Computed values

compound; system; method; remark; result
Ge(111) covered by 1 ML H (one per top Ge atom); "etch step Br2(g) → Br (on a further Ge and a further Ge) + Br (on a further H), with the surface's Ge-Ge and Ge-H parted, which frees HBr (the first reaction of Br2 near the Ge-Ge back bond of (*Ge)GeBr3; once the site has reacted with 2 HBr), surface area of 1.25 nm² per cell"; r2SCAN+rVV10; "this method missed its lab check on barriers; a lower path may exist; another bond may react more easily; the saddle may be that of another motion"; "activation energy from the adsorbed state 0.97 eV; saddle-point energy relative to the separated reactants 0.53 eV; energy barrier for the back reaction 0.43 eV; overall energy barrier (largest energy rise from any state to any later state) 0.97 eV"
(101)-oriented alpha-cristobalite SiO2 with a silanol number of 4.9 OH/nm2 (all single silanols); reaction O-H* + Al(NMe2)3 → O-Al(NMe2)2* + HNMe2 (first ligand exchange), in-plane supercell area of 1.63 nm²; r2SCAN+rVV10; "this method missed its lab check on barriers; no saddle was found; the barrier from the intact adsorbed state is unknown"; forward activation energy E_a (from the initial state) 0.00 eV
pristine Cu(111) surface; reaction H2O → OH* + H* (dissociative adsorption), A = 0.88 nm² per surface cell; rev-vdW-DF2//r2SCAN+rVV10; r2SCAN+rVV10 missed its lab check on barriers; "activation energy from the adsorbed state 1.24 eV; ΔE_TS with reactants at infinite separation as reference 0.95 eV; activation energy for the back reaction 1.10 eV; overall activation energy, largest rise from any state to a later one 1.24 eV"
Si(110) with a monolayer of H (one on each outermost Si atom); etch step (*Si)(*SiH)2Si• + CH3Cl(g) → (*Si)(*SiH)2SiCl + CH3(g) (the dangling bond taking Cl from CH3Cl), simulation cell of 1.25 nm²; RPBE//r2SCAN+rVV10; "r2SCAN+rVV10 missed its lab check on barriers; semilocal DFT tends to lower or remove radicals' barriers"; "activation energy from the adsorbed state 0.41 eV; saddle-point energy relative to the separated-reactant asymptote 0.51 eV; reverse barrier height measured from the adsorbed product state 0.62 eV; overall E_a (max. rise from any state to a later one, incl. desorption) 0.51 eV"
amorphous Si2N2O; reaction Si-O + CH3OH → Si-OCH3 + H-O of one molecule with one Si-O bond, at the bond with the lowest transition state found; PBE0-D3(BJ) on r2SCAN+rVV10 geometries; "barely checked against measurements; a learned potential made the glass; probably about 0.2 eV too low, to judge by coupled cluster on molecules; the attacked bond doesn't fully break"; activation energy relative to the molecule's lowest-energy state next to the bond 0.57 eV
HfF4(100); ligand transfer F* + BCl3 → Cl* + BFCl2, which hands Cl to a top Hf atom (originally bonded to 6 F), 1.52 nm² cell; RPBE//r2SCAN+rVV10; r2SCAN+rVV10 missed its lab check on barriers; "activation energy from the adsorbed state 0.14 eV; E_a,rev (from the adsorbed products) 0.07 eV"
hydroxylated hexagonal La2O3(0001), with 10.0 OH per nm²; reaction O-H* + ZrCl4 → O-ZrCl3* + HCl (first ligand exchange), 1.20 nm² cell; r2SCAN+rVV10; "this method missed its lab check on barriers; a higher saddle may lie on the way"; "transition-state energy relative to an intermediate 0.92 eV; ΔE_TS with reactants at infinite separation as reference -3.07 eV; activation energy of the reverse reaction starting from an intermediate 0.88 eV; effective energy barrier including the desorption step (largest climb from any state to any later state) 1.46 eV"
bare GaSb(110) slab; etch step HF(g) → F (on 1 Ga) + H (on 1 Sb) (HF splitting its H-F bond, starting over Ga and Sb), simulation cell of 1.58 nm²; RPBE//r2SCAN+rVV10; not checked against measurements; "activation energy from the adsorbed state 0.53 eV; saddle-point energy relative to the separated-reactant asymptote 0.36 eV; energy barrier for the reverse reaction 0.49 eV"
bare GaAs(110); "etch step *Ga + *AsH2 + HF(g) → *Ga-F + AsH3(g) (HF turning AsH2 into AsH3; once the site has reacted with 2 HF), 1.35 nm² cell"; RPBE//r2SCAN+rVV10; not checked against measurements; "activation energy from the adsorbed state 0.15 eV; saddle-point energy relative to the separated-reactant asymptote 0.26 eV; reverse barrier height measured from the adsorbed product state 0.35 eV"
clean (110) surface of InAs; "reaction Sb(CH3)3(g) → Sb(CH3)2* + CH3* (dissociative adsorption; Sb(CH3)2 goes to the As atom and CH3 to the In atom) at two bonded surface atoms (bare In and bare As), A = 1.57 nm² per surface cell"; rev-vdW-DF2//r2SCAN+rVV10; "r2SCAN+rVV10 missed its lab check on barriers; a higher saddle may lie on the way"; "activation energy from the adsorbed state 1.84 eV; ΔE_TS with reactants at infinite separation as reference 1.01 eV; activation energy for the back reaction 1.87 eV"
β-Si3N4(0001) with a mixed termination of 6.0 NH2 nm⁻² and 6.0 NH nm⁻²; etch step (*N)2(*NH)Si(CH3) + HCl(g) → (*N)2(*NH)SiCl + CH4(g) (HCl replacing CH3), simulation cell of 1.50 nm²; HSE06-D3(BJ)//r2SCAN+rVV10 with a ωB97M-V cluster correction; "r2SCAN+rVV10 missed its lab check on barriers; a higher saddle may lie on the way; a proton is already shared or passed in the adsorbed state; the saddle may be that of another motion"; "activation energy from the adsorbed state 2.03 eV; overall E_a (max. rise from any state to a later one, incl. desorption) 2.03 eV"
anatase TiO2(001) surface hydroxylated with 4.7 singly coordinated (terminal) OH per nm²; "reaction O-Ti(C5Me5)(OMe)2* + H2O → O-Ti(C5Me5)(OH)(OMe)* + MeOH (co-reactant's ligand exchange; following O-H* + Ti(C5Me5)(OMe)3 → O-Ti(C5Me5)(OMe)2* + MeOH; the grafted Ti is bonded to one O of the surface), A = 1.28 nm² per surface cell"; RPBE//r2SCAN+rVV10; r2SCAN+rVV10 missed its lab check on barriers; "activation energy from the adsorbed state 0.81 eV; ΔE_TS with reactants at infinite separation as reference 0.69 eV; activation energy of the reverse reaction starting from the adsorbed products -0.04 eV; effective energy barrier including the desorption step (largest climb from any state to any later state) 0.84 eV"